DFT results

clean Cu(111) surface, trihydrido(trimethylamine)aluminium adsorbed on a full inhibitor layer of aniline (bound by aniline → C6H6N* + ½ H2; 5.4 per nm²), in-plane cell area 1.48 nm²; r2SCAN+rVV10 (remark: not checked against measurements); molecular ΔE_ads (negative for binding): -0.30 eV
a-HfO2 with a surface OH coverage of 6.7 per nm², tetraisopropoxohafnium adsorbed on a full inhibitor layer of bis(dimethylamino)dimethylsilane (bound by SiMe2(NMe2)2 + H* → SiC4H12N* + C2H7N; 1.7 per nm²), in-plane cell area 1.19 nm²; rev-vdW-DF2//r2SCAN+rVV10 (remark: not checked against measurements; crowded by its periodic images; one patch of a glass that a learned potential made); molecular ΔE_ads (negative for binding): -0.88 eV
bare W(110), isopropoxodimethylaluminium adsorbed on a full inhibitor layer of aniline (bound by aniline → C6H6N* + ½ H2; 2.7 per nm²), less one molecule per cell,, 1.48 nm² cell; optB88-vdW//r2SCAN+rVV10 (remark: not checked against measurements); molecular ΔE_ads (negative for binding): -1.87 eV
bare TiN(100) slab, tricarbonyl(cycloheptatriene)molybdenum adsorbed on a full inhibitor layer of trimethoxy(propyl)silane (bound by Si(nPr)(OMe)3 → SiC5H13O2* + CH3O*; 1.7 per nm²), in-plane cell area 1.78 nm²; r2SCAN+rVV10 (remark: not checked against measurements); molecular ΔE_ads (negative for binding): -1.08 eV
methylated amorphous SiO2 with 2.8 × 10¹⁴ Si-CH3/cm² and 1.4 × 10¹⁴ OH/cm² (SiOCH model), bis(N,N'-diisopropylacetamidinato)cobalt adsorbed, in-plane cell area 1.45 nm²; ωB97M-V//r2SCAN+rVV10 (remark: not checked against measurements; one patch of a glass that a learned potential made; the slab may have a lower form); molecular ΔE_ads (negative for binding): -1.18 eV
a-InGaZnO4 with a surface OH coverage of 6.9 per nm², MoOCl4 adsorbed, in-plane cell area 1.16 nm²; ωB97M-V//r2SCAN+rVV10 (remark: not checked against measurements; includes a rearrangement of the surface; one patch of a glass that a learned potential made; the adsorbed molecule has a nearly broken bond; the slab has a lower form); molecular ΔE_ads (negative for binding): -2.69 eV
bare cubic TaN(100), distorted, aniline adsorbed, 1.54 nm² cell; rev-vdW-DF2//r2SCAN+rVV10 (remark: not checked against measurements; a structure isn't fully relaxed; its electronic state is in doubt; the ideal slab's distortion is peculiar to this cell); molecular ΔE_ads (negative for binding): -2.13 eV
H-terminated Ge(100)-(2×1), one H per surface dimer atom, tricarbonyl(trimethylenemethane)ruthenium adsorbed, in-plane cell area 1.28 nm²; HSE06-D3(BJ)//r2SCAN+rVV10 (remark: not checked against measurements); molecular ΔE_ads (negative for binding): -0.54 eV
clean Co(0001) surface, tricarbonyl(trimethylenemethane)ruthenium adsorbed on a full inhibitor layer of trimethoxy(propyl)silane (bound by Si(nPr)(OMe)3 → SiC6H15O3* + ½ H2; 1.4 per nm²), in-plane cell area 1.47 nm²; r2SCAN+rVV10 (remark: not checked against measurements; it binds more strongly between the inhibitors); molecular ΔE_ads (negative for binding): -0.54 eV
amorphous Ta2O5 with 4.7 OH per nm², carrying the product of O-H* + MoO2(acac)2 → O-MoO2(acac)* + Hacac, H2 adsorbed, 1.27 nm² cell; HSE06-D3(BJ)//r2SCAN+rVV10 (remark: not checked against measurements; one patch of a glass that a learned potential made; the precursor's own reaction is doubtful; the reference surface relaxed to a lower form; the slab has a lower form); molecular ΔE_ads (negative for binding): -0.14 eV
amorphous WO3 with 4.1 OH per nm² (a model of tungsten's native oxide), HfCl4 adsorbed on a full inhibitor layer of trimethoxy(propyl)silane (bound by Si(nPr)(OMe)3 + H* → SiC5H13O2* + CH4O; 2.0 per nm²), less one molecule per cell,, 1.46 nm² cell; ωB97M-V//r2SCAN+rVV10 (remark: not checked against measurements; one patch of a glass that a learned potential made); molecular ΔE_ads (negative for binding): -1.73 eV
clean Ru(0001) surface, RuO4 adsorbed on a full inhibitor layer of 1-hexyne (bound by BuCCH → C6H9* + ½ H2; 6.3 per nm²), in-plane cell area 1.57 nm²; optB88-vdW//r2SCAN+rVV10 (remark: not checked against measurements; its electronic state is in doubt; the adsorbed precursor is ionized, so this holds only at about one per cell); molecular ΔE_ads (negative for binding): -0.88 eV
a-MoO3 surface (4.1 OH nm⁻²) representing the native oxide of molybdenum, bis(ethylcyclopentadienyl)ruthenium adsorbed on a full inhibitor layer of acetic acid (bound by AcOH + OH* → C2H3O2* + H2O; 4.1 per nm²), less one molecule per cell,, in-plane cell area 1.46 nm²; rev-vdW-DF2//r2SCAN+rVV10 (remark: not checked against measurements; a structure isn't fully relaxed; one patch of a glass that a learned potential made; the reference layer relaxed to a lower form); molecular ΔE_ads (negative for binding): -0.66 eV
β-Si3N4(0001) with 6.0 OH and 6.0 NH per nm², carrying the product of Mo(cht)(CO)3 → Mo(cht)(CO)2* + CO, H2 adsorbed, in-plane cell area 1.50 nm²; optB88-vdW//r2SCAN+rVV10 (remark: not checked against measurements; the precursor's own reaction is doubtful; the slab has a lower form); molecular ΔE_ads (negative for binding): -0.10 eV
O-precovered Mo(110) (θ = 0.5 ML, threefold hollows, 2×1 structure), HfCl4 adsorbed on a full inhibitor layer of (dimethylamino)trimethylsilane (bound by SiMe3(NMe2) → SiC3H9* + C2H6N*; 1.1 per nm²), less one molecule per cell,, in-plane cell area 1.82 nm²; optB88-vdW//r2SCAN+rVV10 (remark: not checked against measurements); molecular ΔE_ads (negative for binding): -2.33 eV
GaN(0001) with θ(OH) = 0.75 and θ(H2O) = 0.25 per top-layer Ga atom, RuO4 adsorbed, in-plane cell area 1.05 nm²; rev-vdW-DF2//r2SCAN+rVV10 (remark: not checked against measurements; the polar slab has an unscreened field; the slab has a lower form); molecular ΔE_ads (negative for binding): -0.32 eV
clean Pt(111) surface, bis(acetylacetonato)dicarbonylruthenium adsorbed, in-plane cell area 1.67 nm²; rev-vdW-DF2//r2SCAN+rVV10 (remark: this method missed its lab check on desorption; its electronic state is in doubt; the adsorbed molecule has a nearly broken bond); molecular ΔE_ads (negative for binding): -2.31 eV
ZnO(0001) (wurtzite, hydroxylated, bridging OH 5.6/nm²), MoCl5 adsorbed on a full inhibitor layer of (dimethylamino)trimethylsilane (bound by SiMe3(NMe2) + H* → SiC3H9* + C2H7N; 2.8 per nm²), less one molecule per cell,, in-plane cell area 1.44 nm²; rev-vdW-DF2//r2SCAN+rVV10 (remark: not checked against measurements; includes a rearrangement of the surface; the polar slab has an unscreened field); molecular ΔE_ads (negative for binding): -3.52 eV
Cl-terminated Si(100)-(2×1), one Cl per surface dimer atom, bis(cyclopentadienyl)ruthenium adsorbed, in-plane cell area 1.18 nm²; HSE06-D3(BJ)//r2SCAN+rVV10 (remark: not checked against measurements); molecular ΔE_ads (negative for binding): -0.57 eV